Computed values

r²SCAN predicts that GaSi3 on amorphous ZrO2 (remark: a learned potential made the glass; this method failed a lab check: effective work function on HfO₂) has an effective metal work function of 3.79 eV.

r2SCAN+rVV10 gives orthorhombic HfSi$_2$(010) grown on monoclinic Lu$_2$WO$_6$(101) (remark: this method failed a lab check: work of separation) a work of interfacial separation of 2.57 J/m².

r2SCAN+rVV10 predicts that rhombohedral HgCd$_2$O$_3$ (R$\bar{3}$m) has a DFT (r2SCAN+rVV10) work of adhesion to the silver (001) surface of 1.05 J/m², a r2SCAN+rVV10 interfacial energy with Ag(001) of 0.93 J/m² and a wetting ratio W$_{ad}$/2γ with Ag(001) (r²SCAN+rVV10) of 0.41.

r2SCAN+rVV10 predicts that hexagonal LiO(11$\bar{2}$0) grown on cubic Cu$_3$VSe$_4$(110) has a work of interfacial separation of 0.854 J/m², a d$_{min}$ (film–substrate) of 1.91 Å and an interfacial dipole of -0.998 eV.